{"compound": "Ag₄TiSc", "space_group": "P4/mmm", "method": "PBEsol+SOC", "DOS near EF (about ±0.2 eV) [states/eV per atom]": 0.456, "maximum local spin moment [Bohr magnetons]": 0.433, "largest absolute orbital contribution to an atom's magnetic moment [Bohr magnetons]": 0.012}
{"compound": "LaHgGa", "space_group": "P63/mmc", "system": "on the lattice of LaZnGa", "method": "OFR2", "DOS near EF (about ±0.2 eV) [states/eV per atom]": 0.706}
{"compound": "Ni₃VTi₂", "space_group": "R-3m", "method": "PBEsol", "DOS near EF (about ±0.2 eV) [states/eV per atom]": 1.339}
{"compound": "VGe2", "space_group": "I4/mmm", "method": "r²SCAN+D3(BJ)-ATM", "DOS near EF (about ±0.2 eV) [states/eV per atom]": 0.403, "⟨vF⟩ [10⁵ m/s]": 5.205}
{"compound": "Ag₂PdPtFe₆", "space_group": "P4mm", "system": "lattice parameters set to Fe₆PtPdNi₂ values", "method": "r2SCAN", "DOS near EF (about ±0.2 eV) [states/eV per atom]": 0.579, "maximum local spin moment [Bohr magnetons]": 3.107}
{"compound": "Cu₂Ti₂GeSiSb₂", "space_group": "P-4m2", "system": "lattice parameters set to Zr₂Cu₂GeSiSb₂ values", "method": "r2SCAN", "DOS near EF (about ±0.2 eV) [states/eV per atom]": 0.310, "Voigt–Reuss–Hill shear modulus [GPa]": 37.02, "polycrystalline Young's modulus (Hill) [GPa]": 94.02, "C11 [GPa]": 128.0, "C12 [GPa]": 43.39, "C13 [GPa]": 47.62}
{"compound": "MoNb₂WAs₄", "space_group": "Pmm2", "method": "r2SCAN", "DOS near EF (about ±0.2 eV) [states/eV per atom]": 0.454}
{"compound": "NiMnBaP₂", "space_group": "I-4m2", "system": "+1.5% shear, axes [001] and [100]", "method": "vdW-DF2", "DOS near EF (about ±0.2 eV) [states/eV per atom]": 0.660, "strain energy [meV per atom]": 0.500, "stress in shear [GPa]": 0.533}
{"compound": "Bi₄Cu₂Ba", "space_group": "Cmmm", "method": "r²SCAN+D3(BJ)", "DOS near EF (about ±0.2 eV) [states/eV per atom]": 0.449}
{"compound": "CrTa₇", "space_group": "Pmmm", "method": "r2SCAN", "DOS near EF (about ±0.2 eV) [states/eV per atom]": 1.042}
{"compound": "D019 Co₃W", "space_group": "P6₃/mmc", "system": "(10-10) plane strained biaxially by +0.8%", "method": "PBEsol", "DOS near EF (about ±0.2 eV) [states/eV per atom]": 0.750, "spin polarization near the Fermi level [%]": -4.28, "maximum local spin moment [Bohr magnetons]": 0.338, "strain energy [meV per atom]": 2.481, "avg. in-plane stress (+ = tension) [GPa]": 4.635}
{"compound": "AuPdSb₂", "space_group": "P-3m1", "system": "at 2 GPa", "method": "PBEsol", "DOS near EF (about ±0.2 eV) [states/eV per atom]": 0.411, "⟨vF⟩ [10⁵ m/s]": 7.667, "Voigt–Reuss–Hill shear modulus [GPa]": 22.05, "polycrystalline Young's modulus (Hill) [GPa]": 62.28, "C11 [GPa]": 143.3, "C12 [GPa]": 119.8}
{"compound": "Mo₂ReSe₄Te₂", "space_group": "P3m1", "method": "TASK", "DOS near EF (about ±0.2 eV) [states/eV per atom]": 0.222, "spin polarization near the Fermi level [%]": 65.43}
{"compound": "InGa₂Ni₆", "space_group": "C2/m", "system": "lattice parameters set to Ni₆Ga₂Al values", "method": "r2SCAN", "DOS near EF (about ±0.2 eV) [states/eV per atom]": 0.723}
{"compound": "CdNbI₄", "space_group": "C2/m", "method": "rev-vdW-DF2", "DOS near EF (about ±0.2 eV) [states/eV per atom]": 0.710}
{"compound": "δ-AuSn", "space_group": "P63/mmc", "system": "-2% biaxial strain in the (0001) plane", "method": "LDA (VWN)", "DOS near EF (about ±0.2 eV) [states/eV per atom]": 0.333, "⟨vF⟩ [10⁵ m/s]": 11.59}